HSE06 on r2SCAN geometries predicts that an O atom (bonded to 1 Ga and 2 Zn; 3.27 Å from the defect) at interstitial H (charge -1; as H on metal; nearest metals Zn at 1.6 Å, In at 2.1 Å, Ga at 2.4 Å, Ga at 3.1 Å and Ga at 3.2 Å) in amorphous phase of In-Ga-Zn-O with 1:3:2 cation stoichiometry (remark: such values missed their lab check; a learned potential made the glass; usually not the lowest form at this charge; includes a lasting rearrangement of the glass) has a ¹⁷O C_Q of 4.56 MHz. PBE0-D3(BJ)//ωB97X-D3(BJ) predicts that the gas-phase dissociative ionization e⁻ + GaF3(py) → GaF2(py) + F⁺ + 2 e⁻ (py: pyridine) (remark: not checked against measurements) has a thermochemical onset at 0 K of 22.92 eV. r2SCAN+rVV10//rev-vdW-DF2 predicts that H₂O₂/Cu(111) (remark: the same calculation in rev-vdW-DF2 missed its lab check on binding energies) has an adsorption free energy in the harmonic approximation at 200 °C and 10 Pa of 0.53 eV, an adsorption free energy in the harmonic approximation at 300 °C and 10 Pa of 0.74 eV and an adsorption free energy in the harmonic approximation at 400 °C and 10 Pa of 0.95 eV. transition-state theory on optB88-vdW//r2SCAN+rVV10 predicts that the reaction MoO2Cl2 → MoOCl2* + O* at a full inhibitor layer of butanethiol (bound by BuSH → C4H9S* + ½ H2; 5.7 per nm²) on bare Ru(0001) (1.57 nm² cell, gas at 10 Pa) (remark: not checked against measurements; from a constrained structure, not a true saddle; the inhibitors move aside, over an unknown barrier; the product can fall back, so it assumes a further step that takes 1 s; the top may be a constrained point on the way into the layer; with estimated vibrations) has a log10 of the net rate per site in s⁻¹ at 250 °C, for this reaction in the absence of competing ones of -13.7, a log10 of the net rate per site in s⁻¹ at 400 °C, for this reaction in the absence of competing ones of -10.7 and a log10 of the net rate per site in s⁻¹ at 550 °C, for this reaction in the absence of competing ones of -10.2. transition-state theory on PBE0-D3(BJ) gives the gas-phase reaction AlMe2(OiPr) → AlMe2(OH) + propene (remark: not checked against measurements) a log10(k∞/s⁻¹) at 200 °C of -15.2, a log10(k∞/s⁻¹) at 300 °C of -10.1 and a log10(k∞/s⁻¹) at 400 °C of -6.5. r²SCAN gives polar orthorhombic (Pca2_1) ZrO₂, Ge on 3.12% of cation sites, uncompensated O vacancies on 1.56% of O sites (zero stress, single Zr₃₁GeO₆₃ SQS, homogeneous polarization switching via Pbcm, O ions crossing the cation planes) (remark: not checked against measurements) an activation barrier for ferroelectric switching of 137.8 meV per formula unit, a ΔE(reversed − initial), same dopant site occupancy of 0.0 meV per formula unit and a half the switched polarization along c of 70.0 μC/cm². r²SCAN gives an oxygen–magnesium defect pair (ON–MgSi) in beta-Si₃N₄ (lowest-energy configuration for each charge state) (remark: not checked against measurements) a defect relaxation volume in charge state +1 at E_F = E_VBM of 7.9 Å³ and a defect relaxation volume in charge state +1 at E_F = E_CBM of 10.2 Å³. rev-vdW-DF2//r2SCAN+rVV10 gives Cl₂/MgO(100), clean surface (molecular adsorption, coverage 0.71 nm⁻²) (remark: not checked against measurements) an adsorption energy, negative when adsorption is favourable of -0.69 eV. CCSD(T)//ωB97X-D3(BJ) predicts that gaseous FeI3 (name: iron triiodide) (remark: not checked against measurements; probably a little low, as the bonds to iodine come out too short) has an EA_v of 3.83 eV and a vertical detachment energy of the anion of 4.17 eV. PBE0-D3(BJ)//ωB97X-D3(BJ) predicts that the gas-phase proton-transfer reaction Ti(CH₃)Cl₃ + HCl → TiCl₄ + CH₄ (remark: the same calculation in ωB97M-V missed its lab check on transition metals' reaction enthalpies) has an enthalpy change of the reaction at 298 K of -156.7 kJ mol⁻¹. ωB97M-V//ωB97X-D3(BJ) predicts that the gas-phase dissociation GeMe(OH)2⁺ → GeMe(OH)⁺ + OH (remark: not checked against measurements) has an energy of dissociation at 0 K of 4.19 eV. r²SCAN gives Cl_O in amorphous Ga-Zn oxide (Ga:Zn = 2:1) (on a threefold-coordinated O site with Ga neighbors at 1.84, 1.86 and 1.87 Å in the pristine host) (remark: a learned potential made the glass; not checked against measurements; one site in one model; the ion has left its site, so it's more like an interstitial near a neutral vacancy) a charge-state transition level (+/−) under the CBM of 0.31 eV. r2SCAN ΔSCF on HSE06 geometries gives an O atom (bonded to 2 Si at 1.61 Å with an angle of 123°; 3.5 Å from the defect's centre; 0.4 Å into the amorphous SiO2 from the interface) at a Si dangling bond (backed by three Si, a centre of the Pb family) (charge +1; 2.6 Å into the Si from the interface) in a stack of SiO₂/Si(110) (model 2) (remark: atoms' shifts narrowly missed their lab check; one small model of the interface) a ΔE_B(O 1s) referenced to the average line position inside the a-SiO₂ layer without the defect of -0.65 eV. ωB97X-D3(BJ) predicts that gaseous GaMe(OMe)⁻ (singlet, anion of: methoxo(methyl)gallium) has a ZPVE of 2.026 eV. HISS gives oxygen vacancy with incorporated nitrogen near the interface between amorphous Al₂O₃ and the amorphous InGaZnO₄ beneath it (at a depth of 2.4 Å in amorphous InGaZnO₄ from interface 1) (remark: one site in one model; a nearby site is lower; a lower state of another sort isn't counted; a lower structure may be missing; includes a wider rearrangement of the stack; not checked against measurements) a dissociation energy for release of a free N atom, defect charge q = +2 in both initial and final states of 2.71 eV. optB88-vdW//rev-vdW-DF2 gives IrCl3 adsorbed on Si-terminated IrSi(011) (axes b < a < c) (remark: the same calculation in rev-vdW-DF2 missed its lab check on binding energies; a bond is so stretched that an adsorbate may be little more than its pieces; some starts fell apart, so it may be short-lived) an adsorption free energy in the harmonic approximation at 200 °C and 10 Pa of -3.28 eV, an adsorption free energy in the harmonic approximation at 300 °C and 10 Pa of -2.99 eV and an adsorption free energy in the harmonic approximation at 400 °C and 10 Pa of -2.71 eV. HSE predicts that P21/c HfO₂ with 3.12% of the cations replaced by Ba and 6.25% by Nb (no applied stress, one SQS realization with cell contents Hf₂₉Nb₂BaO₆₄) has a direction-averaged clamped-strain static permittivity of 19.4, a minimum principal value of the static relative permittivity tensor at fixed strain of 15.6, an intermediate principal clamped static permittivity ε^S of 20.3 and a greatest principal value of the static relative permittivity tensor at zero strain change of 22.2. r²SCAN predicts that interstitial O in amorphous In-Ga-Zn-O with an In:Ga:Zn atomic ratio of 1:4:1 (peroxide when q = 0, with d(O–In) = 2.19, 2.19 Å for one O, d(O–Ga) = 1.87 Å and d(O–In) = 2.27 Å for the other) (remark: a learned potential made the glass; not checked against measurements, and a related check on crystals missed; one site in one model; includes a lasting rearrangement of the glass) has a charge-state transition level (0/2−) referenced to the VBM of 0.45 eV. r2SCAN ΔSCF on r2SCAN+rVV10 geometries predicts that a surface Ga atom (bonded to 3 O, and to Cl of the adsorbate; 1.2 Å below the adsorbate-free surface's top heavy atom) beside intact adsorbed TaCl5 on pristine am-InGaZnO₄ surface (surface coverage 0.86 nm⁻²) (remark: its lab check passed, but had no case like this; one small patch, and a learned potential made the glass; partly dissociated, with a bond stretched by over 18%; a bond of the surface opens) has a Ga 2p3/2 core-level shift with respect to the substrate line of 0.95 eV, a Ga 2p3/2 BE shift from the substrate line (initial-state part only) of 0.76 eV and a final-state contribution to the Ga 2p3/2 core-level shift relative to the substrate peak of 0.19 eV. HSE06 on r2SCAN geometries gives an O atom (bonded to 2 In and 1 Ga; to 1 In and 2 Ga without the defect; 1.60 Å from the defect) at an O vacancy (charge +2; the missing O was bonded to 3 In and 1 Ga; nearest metals In at 2.0 Å, In at 2.4 Å, In at 2.7 Å, Ga at 2.9 Å and In at 3.2 Å) in amorphous phase of In-Ga-Zn-O with 4:2:3 cation stoichiometry (remark: such values missed their lab check; a learned potential made the glass) a ¹⁷O C_Q of 5.13 MHz. r2SCAN+rVV10 gives an unsupported ultrathin film of rutile-phase TiO₂ (P42/mnm) consisting of 6 cation planes parallel to (101) (2 by 1 cell, each surface having taken up 5 HF for every 50 Å²) (remark: not checked against measurements; some molecules are loosely bound and turn easily; sensitive to the arrangement of H; the k-mesh can miss a band edge) an average ionization potential of the two surfaces of 7.70 eV, an E_vac − E_CBM averaged over both faces of 5.30 eV and a calculated electronic band gap (counting any surface states) of 2.39 eV. PBEsol (partly with r2SCAN force constants) + T-matrix and Boltzmann transport predicts that a molybdenum substitutional on silicon (MoSi) in 3C-SiC (1×10^20 uncharged defects per cm³, each with 2 unpaired electrons) (remark: the same calculation in r2SCAN missed its lab check; leaves out scattering by the defect's spin or reorientation; may not be converged in the phonon mesh; from a small supercell, whose images affect the defect strongly) has a κ_L reduction at 300 K of 59 % and a 300 K thermal resistivity rise due to defects of 2.9 m K/kW. LAK predicts that C15 ScNi₂ (r2SCAN-relaxed structure) has a ρ₀λ figure of merit in the constant-mean-free-path approximation of 12.8 ×10⁻¹⁶ Ω m². ωB97M-V without VV10//ωB97X-D3(BJ) gives gaseous Zn(CF3) (name: (trifluoromethyl)zinc) (remark: not checked against measurements) an electronic contribution to the mean static polarizability of 7.87 Å³.